Calculated properties

* HF on the (111) surface of iridium: detailed balance with unit sticking on optB88-vdW//rev-vdW-DF2 (remark: the same calculation in rev-vdW-DF2 missed its lab check on binding energies) lg(k_des/s⁻¹) at T = 200 °C 11.7, lg(k_des/s⁻¹) at T = 300 °C 11.9, lg(k_des/s⁻¹) at T = 400 °C 12.0
* AlHI₂ on the (111) surface of copper: detailed balance with unit sticking on rev-vdW-DF2 (remark: this method missed its lab check on binding energies) lg(k_des/s⁻¹) at T = 200 °C -6.2, lg(k_des/s⁻¹) at T = 300 °C -2.3, lg(k_des/s⁻¹) at T = 400 °C 0.4
* CH₂CHCHCH₂ adsorbed on TiN(100) exposing both N and Ti atoms: detailed balance with unit sticking on r2SCAN+rVV10//rev-vdW-DF2 (remark: the same calculation in rev-vdW-DF2 missed its lab check on binding energies) lg(k_des/s⁻¹) at T = 200 °C 1.7, lg(k_des/s⁻¹) at T = 300 °C 4.5, lg(k_des/s⁻¹) at T = 400 °C 6.4
* CoF₂ on Si-terminated CoSi₂(111): detailed balance with unit sticking on optB88-vdW//rev-vdW-DF2 (remark: the same calculation in rev-vdW-DF2 missed its lab check on binding energies; some starts fell apart, so it may be short-lived) lg(k_des/s⁻¹) at T = 200 °C -14.3, lg(k_des/s⁻¹) at T = 300 °C -8.9, lg(k_des/s⁻¹) at T = 400 °C -5.1
* MoO3 adsorbed on Mo(111): detailed balance with unit sticking on rev-vdW-DF2 (remark: this method missed its lab check on binding energies) lg(k_des/s⁻¹) at T = 200 °C -63.4, lg(k_des/s⁻¹) at T = 300 °C -49.2, lg(k_des/s⁻¹) at T = 400 °C -39.2
* ZnCl2 adsorbed on Ni(111): detailed balance with unit sticking on r2SCAN+rVV10//rev-vdW-DF2 (remark: the same calculation in rev-vdW-DF2 missed its lab check on binding energies; some starts fell apart, so it may be short-lived) lg(k_des/s⁻¹) at T = 200 °C -6.0, lg(k_des/s⁻¹) at T = 300 °C -2.3, lg(k_des/s⁻¹) at T = 400 °C 0.2
* CH₃ on the (111) surface of rhodium: detailed balance with unit sticking on rev-vdW-DF2 (remark: this method missed its lab check on binding energies) lg(k_des/s⁻¹) at T = 200 °C -5.7, lg(k_des/s⁻¹) at T = 300 °C -1.8, lg(k_des/s⁻¹) at T = 400 °C 0.8
* AlCpCl2 adsorbed on Al-terminated θ-CuAl2(001): detailed balance with unit sticking on rev-vdW-DF2 (remark: this method missed its lab check on binding energies) lg(k_des/s⁻¹) at T = 200 °C -1.3, lg(k_des/s⁻¹) at T = 300 °C 1.8, lg(k_des/s⁻¹) at T = 400 °C 3.9
* BH2Br adsorbed on W(110): detailed balance with unit sticking on rev-vdW-DF2 (remark: this method missed its lab check on binding energies) lg(k_des/s⁻¹) at T = 200 °C -15.1, lg(k_des/s⁻¹) at T = 300 °C -9.5, lg(k_des/s⁻¹) at T = 400 °C -5.6
* SiClF3 adsorbed on Si-terminated ZrSi2(021) (axes c < a < b): detailed balance with unit sticking on r2SCAN+rVV10//rev-vdW-DF2 (remark: the same calculation in rev-vdW-DF2 missed its lab check on binding energies) lg(k_des/s⁻¹) at T = 200 °C 13.2, lg(k_des/s⁻¹) at T = 300 °C 13.5, lg(k_des/s⁻¹) at T = 400 °C 13.7
* Al(Me-amd)(C2H5)2 adsorbed on Al-terminated RuAl(100), Me-amd: N,N'-dimethylacetamidinate: detailed balance with unit sticking on optB88-vdW//rev-vdW-DF2 (remark: the same calculation in rev-vdW-DF2 missed its lab check on binding energies) lg(k_des/s⁻¹) at T = 200 °C 2.0, lg(k_des/s⁻¹) at T = 300 °C 5.5, lg(k_des/s⁻¹) at T = 400 °C 7.9
* AlClI2 adsorbed on Al/Ni-terminated NiAl(110): detailed balance with unit sticking on RPBE//rev-vdW-DF2 (remark: the same calculation in rev-vdW-DF2 missed its lab check on binding energies; a pose with a barely broken bond is lower; some starts fell apart, so it may be short-lived) lg(k_des/s⁻¹) at T = 200 °C 9.4, lg(k_des/s⁻¹) at T = 300 °C 10.7, lg(k_des/s⁻¹) at T = 400 °C 11.6
* MoBr₃ on Si-terminated Mo₃Si(110): detailed balance with unit sticking on r2SCAN+rVV10//rev-vdW-DF2 (remark: the same calculation in rev-vdW-DF2 missed its lab check on binding energies) lg(k_des/s⁻¹) at T = 200 °C -26.5, lg(k_des/s⁻¹) at T = 300 °C -18.7, lg(k_des/s⁻¹) at T = 400 °C -13.2
* SiBr₃I on Si-terminated C54-TiSi₂(111): detailed balance with unit sticking on r2SCAN+rVV10//rev-vdW-DF2 (remark: the same calculation in rev-vdW-DF2 missed its lab check on binding energies) lg(k_des/s⁻¹) at T = 200 °C 12.4, lg(k_des/s⁻¹) at T = 300 °C 13.1, lg(k_des/s⁻¹) at T = 400 °C 13.6
* HN(CH₃)₂ on the (101̄1) surface of ruthenium: detailed balance with unit sticking on rev-vdW-DF2 (remark: this method missed its lab check on binding energies) lg(k_des/s⁻¹) at T = 200 °C 1.7, lg(k_des/s⁻¹) at T = 300 °C 4.2, lg(k_des/s⁻¹) at T = 400 °C 6.0
* Al(CH3)2Cp adsorbed on Al-terminated γ-TiAl(110): detailed balance with unit sticking on rev-vdW-DF2 (remark: this method missed its lab check on binding energies; some starts fell apart, so it may be short-lived) lg(k_des/s⁻¹) at T = 200 °C 7.6, lg(k_des/s⁻¹) at T = 300 °C 9.6, lg(k_des/s⁻¹) at T = 400 °C 10.9